Relaxed structures from a DFT study of these cases:
- tricarbonyl(trimethylenemethane)ruthenium adsorbed on a full inhibitor layer of 3-hexyne (bound by hexyne → C6H9* + ½ H2; 3.0 per nm²) on bare Pt(111)
- the reaction Ru(tmm)(CO)3 → Ru(tmm)(CO)2* + CO* (Ru(tmm)(CO)3 = tricarbonyl(trimethylenemethane)ruthenium) at a full inhibitor layer of 3-hexyne (bound by hexyne → C6H9* + ½ H2; 3.0 per nm²) on bare Pt(111)
- the reaction Ru(tmm)(CO)3 → C7H5O3Ru* + H* (by C-H scission; Ru(tmm)(CO)3 = tricarbonyl(trimethylenemethane)ruthenium) at a full inhibitor layer of 3-hexyne (bound by hexyne → C6H9* + ½ H2; 3.0 per nm²) on bare Pt(111)
- tricarbonyl(trimethylenemethane)ruthenium adsorbed on a full inhibitor layer of 3-hexyne (bound by hexyne → C6H9* + ½ H2; 3.0 per nm²), less one molecule per cell, on bare Pt(111)
- the reaction Ru(tmm)(CO)3 → Ru(tmm)(CO)2* + CO* (Ru(tmm)(CO)3 = tricarbonyl(trimethylenemethane)ruthenium) at a full inhibitor layer of 3-hexyne (bound by hexyne → C6H9* + ½ H2; 3.0 per nm²), less one molecule per cell, on bare Pt(111)
- the reaction Ru(tmm)(CO)3 → C7H5O3Ru* + H* (by C-H scission; Ru(tmm)(CO)3 = tricarbonyl(trimethylenemethane)ruthenium) at a full inhibitor layer of 3-hexyne (bound by hexyne → C6H9* + ½ H2; 3.0 per nm²), less one molecule per cell, on bare Pt(111)

They can include metastable forms and reference structures, such as a clean host or a free molecule. Learned potentials proposed many of the starting structures, and made any amorphous part.

A slab (C37H51O3Pt100Ru), relaxed in r2SCAN+rVV10 with the first 50 atoms held:
192
Lattice="13.878 0 0 -6.939 12.0187 0 0 0 30" pbc="T T F"
Pt 0 1.602 6
Pt 2.776 1.602 6
Pt 5.551 1.602 6
Pt 8.327 1.602 6
Pt 11.102 1.602 6
Pt -1.388 4.006 6
Pt 1.388 4.006 6
Pt 4.163 4.006 6
Pt 6.939 4.006 6
Pt 9.715 4.006 6
Pt -2.776 6.41 6
Pt 0 6.41 6
Pt 2.776 6.41 6
Pt 5.551 6.41 6
Pt 8.327 6.41 6
Pt -4.163 8.814 6
Pt -1.388 8.814 6
Pt 1.388 8.814 6
Pt 4.163 8.814 6
Pt 6.939 8.814 6
Pt -5.551 11.217 6
Pt -2.776 11.217 6
Pt 0 11.217 6
Pt 2.776 11.217 6
Pt 5.551 11.217 6
Pt 1.388 0.801 8.266
Pt 4.163 0.801 8.266
Pt 6.939 0.801 8.266
Pt 9.715 0.801 8.266
Pt 12.49 0.801 8.266
Pt 0 3.205 8.266
Pt 2.776 3.205 8.266
Pt 5.551 3.205 8.266
Pt 8.327 3.205 8.266
Pt 11.102 3.205 8.266
Pt -1.388 5.609 8.266
Pt 1.388 5.609 8.266
Pt 4.163 5.609 8.266
Pt 6.939 5.609 8.266
Pt 9.715 5.609 8.266
Pt -2.776 8.012 8.266
Pt 0 8.012 8.266
Pt 2.776 8.012 8.266
Pt 5.551 8.012 8.266
Pt 8.327 8.012 8.266
Pt -4.163 10.416 8.266
Pt -1.388 10.416 8.266
Pt 1.388 10.416 8.266
Pt 4.163 10.416 8.266
Pt 6.939 10.416 8.266
Pt 5.496 0.028 10.531
Pt 1.396 2.438 10.502
Pt 6.89 2.418 10.52
Pt 9.693 2.431 10.467
Pt -1.389 2.48 10.491
Pt 8.282 4.788 10.539
Pt 11.074 4.84 10.527
Pt -1.362 7.202 10.523
Pt 6.9 7.224 10.523
Pt 0.016 9.602 10.501
Pt 2.771 9.58 10.546
Pt 5.544 9.596 10.545
Pt 8.314 9.61 10.532
Pt -2.789 9.665 10.485
Pt 1.435 11.982 10.53
Pt 4.199 12.002 10.482
Pt 2.745 0.052 10.567
Pt 4.147 2.431 10.579
Pt 0.047 4.824 10.59
Pt 2.784 4.834 10.599
Pt 5.487 4.827 10.555
Pt -4.117 7.233 10.554
Pt 1.377 7.205 10.635
Pt 4.147 7.23 10.635
Pt -6.912 11.971 10.601
Pt 8.289 1.607 12.698
Pt 11.056 1.639 12.657
Pt -0.094 1.653 12.702
Pt 8.293 6.453 12.717
Pt -1.448 8.921 12.714
Pt -0.063 11.268 12.725
Pt -4.227 8.807 12.798
Pt 5.545 1.578 12.932
Pt 2.682 1.653 12.886
Pt -1.513 4.03 12.88
Pt 6.908 4.049 12.854
Pt 9.602 3.961 12.897
Pt 1.206 4.103 12.917
Pt -2.885 6.485 12.902
Pt 4.087 8.848 12.919
Pt 6.848 8.824 12.922
Pt -2.792 11.292 12.909
Pt 2.714 11.304 12.903
Pt 5.572 11.303 12.875
Pt 4.067 4.089 12.996
Pt -0.072 6.537 12.986
Pt 2.675 6.537 13.032
Pt 5.493 6.473 12.959
Pt 1.272 8.899 12.982
Pt -5.602 11.274 13.025
C -2.084 5.163 14.435
C -4.687 9.862 14.424
C 3.599 10.071 14.446
C 2.045 2.701 14.48
C 2.644 3.953 14.463
C 5.5 4.091 14.455
C 6.132 5.337 14.51
C -1.393 6.379 14.496
C -3.89 10.992 14.547
C 4.367 11.234 14.456
C 6 1.699 14.933
C 9.844 3.648 14.924
H 7.091 1.662 14.992
H 10.207 2.626 15.045
C 6.927 9.002 14.973
C 1.283 9.318 15.012
C 2.796 6.386 15.079
H 0.655 10.206 15.134
H 6.348 9.894 15.186
H 11.766 1.126 15.285
H -0.72 2.755 15.253
H 5.598 0.831 15.45
H 8.866 3.715 15.405
H 7.627 6.562 15.422
H 3.749 6.835 15.352
H 6.424 8.151 15.42
H -1.179 8.315 15.378
H 1.078 1.086 15.472
C 5.499 3.014 15.502
C 10.839 4.655 15.481
H 1.988 6.989 15.48
H 0.813 8.488 15.535
C 8.351 9.192 15.471
C 2.689 9.601 15.536
C 11.412 0.153 15.629
C 2.689 4.95 15.575
H 3.658 0.647 15.735
C 1.304 2.135 15.671
C 6.946 5.759 15.704
C -1.505 7.316 15.672
H 8.822 8.226 15.694
H 4.48 2.888 15.878
H 10.309 5.52 15.901
H -2.568 7.411 15.927
C -3.595 11.632 15.868
H 10.408 0.297 16.04
H 7.579 4.919 16.001
H 3.123 8.702 15.982
H -1.621 10.73 15.952
C 0.007 2.838 16.065
H 3.539 4.711 16.226
H 1.794 4.829 16.19
H 0.14 3.901 16.262
H 11.414 4.208 16.306
H 2.643 10.355 16.335
H 6.12 3.313 16.359
H -5.525 9.773 16.407
H 6.433 11.607 16.378
H 2.004 2.164 16.517
H -4.499 11.643 16.487
H 8.693 1.172 16.639
C -2.51 10.818 16.582
H 0.32 6.652 16.653
H 5.372 6.945 16.653
C 5.399 11.649 16.728
H 7.236 0.064 16.755
H -2.862 9.806 16.793
C 6.086 6.16 16.905
C -0.731 6.822 16.893
H -0.405 2.371 16.964
H 5.108 10.648 17.055
C 8.053 0.559 17.263
H 5.519 5.308 17.287
H -1.141 5.883 17.269
H -2.238 11.293 17.527
H 12.302 0.292 17.595
H 6.723 6.526 17.713
H -0.779 7.559 17.699
O 8.422 4.364 18.399
O 4.487 1.849 18.501
C 1.64 11.987 18.453
H 10.237 1.359 18.573
C 8.008 3.335 18.688
C 5.597 1.748 18.768
H -0.161 10.831 18.799
C 9.548 0.754 19.15
Ru 7.459 1.57 19.169
C 0.662 11.348 19.279
H 9.901 0.417 20.117
H 0.96 10.975 20.251
C 7.321 1.875 21.054
O 7.254 2.026 22.186

A slab (C30H45Pt100), relaxed in r2SCAN+rVV10 with the first 50 atoms held:
175
Lattice="13.878 0 0 -6.939 12.0187 0 0 0 25" pbc="T T F"
Pt 0 1.602 6
Pt 2.776 1.602 6
Pt 5.551 1.602 6
Pt 8.327 1.602 6
Pt 11.102 1.602 6
Pt -1.388 4.006 6
Pt 1.388 4.006 6
Pt 4.163 4.006 6
Pt 6.939 4.006 6
Pt 9.715 4.006 6
Pt -2.776 6.41 6
Pt 0 6.41 6
Pt 2.776 6.41 6
Pt 5.551 6.41 6
Pt 8.327 6.41 6
Pt -4.163 8.814 6
Pt -1.388 8.814 6
Pt 1.388 8.814 6
Pt 4.163 8.814 6
Pt 6.939 8.814 6
Pt -5.551 11.217 6
Pt -2.776 11.217 6
Pt 0 11.217 6
Pt 2.776 11.217 6
Pt 5.551 11.217 6
Pt 1.388 0.801 8.266
Pt 4.163 0.801 8.266
Pt 6.939 0.801 8.266
Pt 9.715 0.801 8.266
Pt 12.49 0.801 8.266
Pt 0 3.205 8.266
Pt 2.776 3.205 8.266
Pt 5.551 3.205 8.266
Pt 8.327 3.205 8.266
Pt 11.102 3.205 8.266
Pt -1.388 5.609 8.266
Pt 1.388 5.609 8.266
Pt 4.163 5.609 8.266
Pt 6.939 5.609 8.266
Pt 9.715 5.609 8.266
Pt -2.776 8.012 8.266
Pt 0 8.012 8.266
Pt 2.776 8.012 8.266
Pt 5.551 8.012 8.266
Pt 8.327 8.012 8.266
Pt -4.163 10.416 8.266
Pt -1.388 10.416 8.266
Pt 1.388 10.416 8.266
Pt 4.163 10.416 8.266
Pt 6.939 10.416 8.266
Pt 2.746 0.038 10.533
Pt 5.524 0.015 10.521
Pt 1.402 2.405 10.497
Pt 6.923 2.423 10.518
Pt 12.461 2.394 10.457
Pt 9.721 2.482 10.526
Pt 0.088 4.787 10.543
Pt 11.046 4.829 10.515
Pt -1.352 7.145 10.499
Pt 6.868 7.236 10.513
Pt 0.02 9.571 10.474
Pt 8.285 9.604 10.528
Pt -2.79 9.652 10.489
Pt 6.887 11.947 10.543
Pt 8.396 0.013 10.58
Pt 11.081 0.022 10.595
Pt 4.172 2.42 10.583
Pt 2.824 4.814 10.613
Pt 5.516 4.825 10.561
Pt 8.315 4.808 10.556
Pt 1.392 7.173 10.638
Pt 4.138 7.222 10.648
Pt -4.132 7.287 10.575
Pt 2.751 9.618 10.576
Pt 5.491 9.601 10.562
Pt -1.419 3.962 12.632
Pt -0.046 11.085 12.637
Pt -0.105 1.574 12.66
Pt 8.395 1.853 12.66
Pt 8.281 6.524 12.661
Pt -1.425 8.778 12.67
Pt 7.046 4.097 12.813
Pt -2.932 6.458 12.829
Pt -5.664 11.236 12.832
Pt 2.703 1.528 12.861
Pt 5.579 1.522 12.907
Pt 11.04 1.769 12.913
Pt 1.3 4.003 12.901
Pt -4.225 8.83 12.929
Pt 4.001 8.802 12.912
Pt 6.785 8.848 12.945
Pt -2.765 11.227 12.858
Pt 4.17 4.003 13.041
Pt -0.125 6.353 13.04
Pt 5.519 6.439 12.996
Pt 1.248 8.742 12.968
Pt 5.483 11.251 12.964
Pt 2.688 6.429 13.065
Pt 2.653 11.41 13.163
C -2.335 4.877 14.123
C 2.077 2.599 14.427
C 5.656 4.004 14.433
H 9.54 4.248 14.375
C -1.577 6.009 14.449
C -4.898 10.305 14.414
C 2.747 3.818 14.466
C 6.304 5.25 14.468
C 3.503 9.943 14.495
C -3.504 10.277 14.454
C 4.374 11.028 14.612
Pt 7.653 0.443 14.682
C 10.829 2.59 14.813
C 10.51 4.078 14.859
C 5.717 1.527 15.009
C 6.961 8.945 14.994
C 1.195 9.072 15.006
H 0.494 1.358 15.147
C 2.828 6.243 15.114
H 4.78 1.02 15.246
H 0.508 9.914 15.152
H 10.024 2.027 15.296
H 11.776 2.403 15.324
H 7.935 6.356 15.326
H 7.278 7.951 15.273
H -1.681 9.563 15.266
H 3.777 6.701 15.392
H 5.974 9.127 15.414
C 1.213 2.081 15.547
C 5.761 2.967 15.515
H 2.013 6.822 15.537
H 0.769 8.194 15.494
C 8.002 9.947 15.483
C 2.749 4.797 15.59
C 7.176 5.632 15.636
C 2.569 9.442 15.558
C -2.699 9.752 15.614
H 12.265 0.551 15.741
H 6.404 0.907 15.808
C -1.568 6.608 15.822
H -1.196 7.629 15.798
H 7.527 10.889 15.781
H 10.42 4.419 15.904
H 7.745 4.747 15.941
H -3.126 8.781 15.881
C 4.599 11.775 15.904
H 0.63 2.913 15.962
H 10.59 0.249 16.149
H 6.691 3.136 16.064
H 3.037 8.584 16.051
H 2.631 0.6 16.193
H 4.946 3.114 16.237
H 1.846 4.63 16.187
H -2.607 6.649 16.177
H 3.595 4.574 16.252
H 2.442 10.224 16.32
H -5.359 9.551 16.37
H 0.316 5.79 16.48
H 5.734 6.99 16.534
C 2.063 1.422 16.628
H -2.204 11.598 16.666
H -1.061 4.732 16.803
C -0.729 5.773 16.787
C 6.357 6.142 16.822
C -2.653 10.626 16.865
H 6.041 10.559 17.021
H 2.771 2.13 17.068
C 5.028 10.941 17.117
H 5.7 5.358 17.205
H 4.369 10.092 17.296
H -3.646 10.789 17.287
H 1.437 1.024 17.43
H 7.012 6.461 17.636
H -2.043 10.131 17.624
H -0.795 6.173 17.801
H 4.999 11.576 18.005

A slab (C37H51O3Pt100Ru), relaxed in r2SCAN+rVV10 with the first 50 atoms held:
192
Lattice="13.878 0 0 -6.939 12.0187 0 0 0 30" pbc="T T F"
Pt 0 1.602 6
Pt 2.776 1.602 6
Pt 5.551 1.602 6
Pt 8.327 1.602 6
Pt 11.102 1.602 6
Pt -1.388 4.006 6
Pt 1.388 4.006 6
Pt 4.163 4.006 6
Pt 6.939 4.006 6
Pt 9.715 4.006 6
Pt -2.776 6.41 6
Pt 0 6.41 6
Pt 2.776 6.41 6
Pt 5.551 6.41 6
Pt 8.327 6.41 6
Pt -4.163 8.814 6
Pt -1.388 8.814 6
Pt 1.388 8.814 6
Pt 4.163 8.814 6
Pt 6.939 8.814 6
Pt -5.551 11.217 6
Pt -2.776 11.217 6
Pt 0 11.217 6
Pt 2.776 11.217 6
Pt 5.551 11.217 6
Pt 1.388 0.801 8.266
Pt 4.163 0.801 8.266
Pt 6.939 0.801 8.266
Pt 9.715 0.801 8.266
Pt 12.49 0.801 8.266
Pt 0 3.205 8.266
Pt 2.776 3.205 8.266
Pt 5.551 3.205 8.266
Pt 8.327 3.205 8.266
Pt 11.102 3.205 8.266
Pt -1.388 5.609 8.266
Pt 1.388 5.609 8.266
Pt 4.163 5.609 8.266
Pt 6.939 5.609 8.266
Pt 9.715 5.609 8.266
Pt -2.776 8.012 8.266
Pt 0 8.012 8.266
Pt 2.776 8.012 8.266
Pt 5.551 8.012 8.266
Pt 8.327 8.012 8.266
Pt -4.163 10.416 8.266
Pt -1.388 10.416 8.266
Pt 1.388 10.416 8.266
Pt 4.163 10.416 8.266
Pt 6.939 10.416 8.266
Pt 2.761 0.028 10.528
Pt 1.391 2.405 10.474
Pt 4.171 2.416 10.547
Pt 12.441 2.412 10.451
Pt 0.073 4.812 10.512
Pt 5.514 4.799 10.54
Pt 11.017 4.82 10.497
Pt -1.35 7.195 10.508
Pt 6.898 7.212 10.501
Pt 0.039 9.641 10.518
Pt 5.518 9.603 10.524
Pt 8.316 9.596 10.521
Pt -2.763 9.662 10.491
Pt 6.914 11.949 10.538
Pt 5.555 0.017 10.568
Pt 11.08 0.049 10.572
Pt 6.944 2.384 10.608
Pt 9.668 2.449 10.628
Pt 2.806 4.821 10.58
Pt 8.303 4.766 10.577
Pt 1.384 7.209 10.624
Pt 4.139 7.225 10.594
Pt -4.117 7.267 10.575
Pt 2.759 9.643 10.551
Pt 8.384 0.03 10.656
Pt -0.107 1.585 12.642
Pt -1.42 4.021 12.598
Pt 8.324 6.465 12.667
Pt -1.37 8.873 12.709
Pt 2.66 1.519 12.808
Pt 6.934 4.064 12.832
Pt -2.875 6.451 12.824
Pt 4.073 8.783 12.837
Pt 5.442 1.58 12.939
Pt 11.05 1.794 12.883
Pt 1.255 3.996 12.85
Pt 5.537 6.451 12.895
Pt -4.157 8.801 12.893
Pt 6.851 8.806 12.874
Pt -5.658 11.188 12.862
Pt -2.764 11.245 12.874
Pt -0.024 11.245 12.864
Pt 5.534 11.261 12.877
Pt 8.269 1.729 13.006
Pt 4.053 4.066 12.993
Pt -0.073 6.429 12.985
Pt 2.687 6.453 13.015
Pt 1.299 8.812 12.955
Pt 2.742 11.316 13.054
C -2.176 4.935 14.171
C 2.099 2.507 14.442
C 2.614 3.797 14.437
C 5.484 4.12 14.43
C -1.466 6.108 14.438
C 3.646 9.918 14.431
C -4.871 10.163 14.398
C 6.204 5.318 14.456
C -3.489 10.323 14.477
H 9.757 4.244 14.584
C 4.517 11 14.554
C 11.154 2.609 14.791
C 8.246 1.916 14.903
C 6.866 8.956 14.923
C 5.181 1.688 14.979
C 10.769 4.075 14.961
C 1.363 9.042 14.998
H 12.187 2.469 15.112
C 2.87 6.212 15.053
H 0.8 0.989 15.154
H 4.179 1.32 15.181
H 6.05 9.617 15.171
H 0.671 9.875 15.198
H 3.911 6.43 15.288
H 6.63 7.983 15.329
Pt 8.162 0.045 15.353
H 5.895 0.98 15.401
H 10.519 1.974 15.398
H 7.75 6.504 15.357
C 5.376 3.102 15.519
C 2.472 4.828 15.513
H 2.235 6.94 15.541
H 0.921 8.172 15.486
C 2.768 9.362 15.509
C 8.176 9.501 15.454
H -1.655 10.013 15.513
C 1.43 1.775 15.58
C 7.051 5.712 15.641
H -1.219 7.88 15.582
H 12.329 0.569 15.686
O 8.295 2.827 15.714
C -1.536 6.851 15.74
C -2.725 9.996 15.725
H 1.42 4.828 15.796
C 4.737 11.733 15.842
H 7.67 4.851 15.897
H 3.257 8.465 15.899
H 8.776 8.695 15.898
H 10.768 4.351 16.029
H -2.592 6.881 16.04
H -2.979 8.973 16.012
H 10.685 0.115 16.107
H 2.242 1.238 16.093
H -0.088 3.232 16.113
H 6.254 3.166 16.161
H 4.527 3.372 16.155
H 2.721 10.072 16.346
H -5.892 10.222 16.261
H 3.035 4.547 16.415
C 0.633 2.576 16.605
H 0.351 6.261 16.636
H 5.553 6.942 16.664
H -2.795 11.952 16.674
H -0.594 11.057 16.803
C 6.227 6.108 16.87
C -0.714 6.222 16.862
C -3.074 10.923 16.892
H -0.988 5.179 17.029
H 6.325 10.79 17.007
C 5.244 10.917 17.038
H 4.795 9.926 17.099
H -4.141 10.903 17.113
H 0.073 1.889 17.241
H 1.263 3.187 17.25
H 5.619 5.271 17.22
C 0.392 11.326 17.173
H 0.979 10.439 17.415
H 5.604 1.36 17.498
Ru 8.528 1.782 17.615
C 10.401 1.909 17.734
H 6.89 6.402 17.686
H -0.878 6.767 17.795
H -2.544 10.612 17.795
H 5.01 11.454 17.96
O 11.498 2.024 18.065
C 7.245 0.225 18.314
C 6.369 1.328 18.26
C 8.387 3.227 18.749
C 8.356 0.332 19.211
H 6.172 1.892 19.163
H 2.161 11.562 19.198
O 8.287 4.127 19.461
H 8.208 0.806 20.174

A slab (C37H51O3Pt100Ru), relaxed in r2SCAN+rVV10 with the first 50 atoms held:
192
Lattice="13.878 0 0 -6.939 12.0187 0 0 0 30" pbc="T T F"
Pt 0 1.602 6
Pt 2.776 1.602 6
Pt 5.551 1.602 6
Pt 8.327 1.602 6
Pt 11.102 1.602 6
Pt -1.388 4.006 6
Pt 1.388 4.006 6
Pt 4.163 4.006 6
Pt 6.939 4.006 6
Pt 9.715 4.006 6
Pt -2.776 6.41 6
Pt 0 6.41 6
Pt 2.776 6.41 6
Pt 5.551 6.41 6
Pt 8.327 6.41 6
Pt -4.163 8.814 6
Pt -1.388 8.814 6
Pt 1.388 8.814 6
Pt 4.163 8.814 6
Pt 6.939 8.814 6
Pt -5.551 11.217 6
Pt -2.776 11.217 6
Pt 0 11.217 6
Pt 2.776 11.217 6
Pt 5.551 11.217 6
Pt 1.388 0.801 8.266
Pt 4.163 0.801 8.266
Pt 6.939 0.801 8.266
Pt 9.715 0.801 8.266
Pt 12.49 0.801 8.266
Pt 0 3.205 8.266
Pt 2.776 3.205 8.266
Pt 5.551 3.205 8.266
Pt 8.327 3.205 8.266
Pt 11.102 3.205 8.266
Pt -1.388 5.609 8.266
Pt 1.388 5.609 8.266
Pt 4.163 5.609 8.266
Pt 6.939 5.609 8.266
Pt 9.715 5.609 8.266
Pt -2.776 8.012 8.266
Pt 0 8.012 8.266
Pt 2.776 8.012 8.266
Pt 5.551 8.012 8.266
Pt 8.327 8.012 8.266
Pt -4.163 10.416 8.266
Pt -1.388 10.416 8.266
Pt 1.388 10.416 8.266
Pt 4.163 10.416 8.266
Pt 6.939 10.416 8.266
Pt 12.437 2.409 10.441
Pt 2.777 0.035 10.523
Pt 1.397 2.406 10.47
Pt 4.178 2.416 10.55
Pt 0.072 4.815 10.504
Pt 5.523 4.796 10.546
Pt 11.013 4.823 10.498
Pt -1.354 7.191 10.509
Pt 6.9 7.209 10.507
Pt 0.037 9.637 10.515
Pt 5.52 9.598 10.531
Pt 8.318 9.59 10.515
Pt -2.765 9.658 10.496
Pt 6.904 11.945 10.521
Pt 5.562 0.012 10.564
Pt 11.085 0.037 10.58
Pt 6.951 2.38 10.608
Pt 9.675 2.444 10.634
Pt 2.816 4.824 10.571
Pt 8.305 4.764 10.579
Pt 1.384 7.208 10.62
Pt 4.147 7.219 10.6
Pt -4.115 7.272 10.59
Pt 2.763 9.636 10.551
Pt 8.39 0.026 10.651
Pt -0.101 1.584 12.615
Pt -1.418 4.01 12.585
Pt 8.322 6.461 12.672
Pt -1.372 8.859 12.709
Pt 2.66 1.522 12.824
Pt 1.264 4.021 12.814
Pt 6.953 4.053 12.839
Pt -2.88 6.448 12.843
Pt 4.078 8.77 12.841
Pt -5.622 11.211 12.791
Pt 5.451 1.563 12.935
Pt 11.072 1.761 12.884
Pt 5.55 6.442 12.924
Pt -4.177 8.802 12.938
Pt 1.299 8.806 12.944
Pt 6.855 8.821 12.884
Pt -2.743 11.228 12.874
Pt -0.014 11.238 12.859
Pt 5.559 11.244 12.92
Pt 8.286 1.714 13.002
Pt 4.07 4.053 12.986
Pt -0.082 6.426 12.987
Pt 2.689 6.453 13.012
Pt 2.755 11.287 13.047
C -2.172 4.906 14.167
C 2.008 2.579 14.388
C 2.634 3.82 14.414
C 5.488 4.081 14.428
C -1.464 6.077 14.448
C 3.657 9.901 14.443
C -4.887 10.283 14.39
C 6.209 5.28 14.47
C -3.498 10.292 14.47
H 9.776 4.183 14.574
C 4.588 10.925 14.605
C 11.196 2.569 14.794
C 8.276 1.895 14.9
C 6.996 8.895 14.933
C 5.181 1.647 14.974
C 10.787 4.032 14.956
C 1.35 9.05 14.982
H 0.523 1.238 15.136
H 12.229 2.44 15.12
C 2.823 6.225 15.056
H 4.176 1.283 15.176
H 7.346 7.908 15.198
H 0.667 9.895 15.169
Pt 8.198 0.026 15.347
H 3.845 6.5 15.313
H 6.001 9.037 15.348
H 5.897 0.936 15.389
H 10.565 1.925 15.398
H 7.85 6.304 15.411
C 8.001 9.916 15.443
C 1.1 2.096 15.493
C 5.383 3.059 15.513
C 2.501 4.819 15.513
H 2.134 6.92 15.518
H 0.885 8.194 15.476
C 2.753 9.349 15.505
H -1.692 9.781 15.47
O 8.332 2.804 15.714
H 0.376 2.892 15.713
C 7.023 5.642 15.683
H -1.202 7.79 15.693
C -2.756 9.862 15.705
H 7.511 10.851 15.735
H 12.475 0.419 15.788
C -1.518 6.753 15.786
H 1.466 4.754 15.864
H 3.222 8.447 15.905
C 4.812 11.632 15.907
H 10.775 4.313 16.023
H 7.501 4.728 16.04
H -3.102 8.856 15.959
H 10.784 0.095 16.12
H -2.569 6.763 16.101
H 6.264 3.117 16.151
H 4.54 3.328 16.157
H -5.375 9.517 16.336
H 2.701 10.061 16.338
H 3.13 4.55 16.371
H 5.655 7.136 16.493
H 2.556 0.92 16.577
H 0.384 6.189 16.664
H -2.6 11.778 16.716
C 1.844 1.719 16.77
C 6.17 6.228 16.808
H -0.552 11.027 16.79
H -0.886 4.98 16.892
C -0.68 6.053 16.855
C -2.971 10.774 16.911
H 5.415 5.508 17.133
H 6.195 10.421 17.112
C 5.171 10.784 17.136
H 2.387 2.567 17.19
H -4.025 10.852 17.176
C 0.431 11.299 17.166
H 4.521 9.919 17.256
H 1.02 10.415 17.411
H 5.654 1.343 17.486
H 1.135 1.369 17.524
Ru 8.584 1.752 17.608
C 10.46 1.883 17.711
H 6.795 6.469 17.671
H -0.899 6.473 17.839
H -2.44 10.378 17.78
O 11.564 2.005 18.02
H 5.068 11.407 18.026
C 6.42 1.309 18.248
C 7.289 0.201 18.304
C 8.45 3.195 18.745
H 6.223 1.876 19.15
C 8.4 0.3 19.202
H 2.199 11.524 19.189
O 8.354 4.101 19.448
H 8.254 0.773 20.166
